With Boltzmann equation in r²SCAN, we obtain for In2 Te6 Zr3 [No. 12] a relative coherence contribution to the lattice thermal conductivity at 300 K (BTE, r2SCAN) of 24.28 % and a mean relative phonon linewidth at 300 K (r2SCAN) of 5.8 %.